DFT results

Calculations on TiNb4N5 [Immm] with DFT (PBEsol) yield an electronic DOS in a window of about ±0.2 eV centered on the Fermi energy of 0.363 states/eV per atom.

With r²SCAN+SOC, we obtain for Sr2NbTiO6 [P4/mmm] (-2% uniaxial strain along [001]) an electronic DOS in a window of about ±0.2 eV centered on the Fermi energy of 0.209 states/eV per atom.